cubic V₄Ir₇Si₆ [Im-3m, No. 229] by PBE → E_form -0.53 eV per atom